{"compound": "Ta4NbC4", "space_group": "I4/m", "system": "(001) surface", "method": "RPBE", "DFT-RPBE adsorption energy E_ads of H [eV]": -0.333}
{"compound": "NiMo2P", "space_group": "C2/m", "system": "(110) slab", "method": "RPBE", "DFT-RPBE adsorption energy E_ads of H [eV]": -0.57}
{"compound": "Hf5O2", "space_group": "C2/c", "method": "RPBE", "DFT-RPBE adsorption energy E_ads of H [eV]": -0.95}
{"compound": "Nb5Te4", "space_group": "I4/m", "system": "(110) slab", "method": "RPBE", "DFT-RPBE adsorption energy E_ads of H [eV]": 0.07}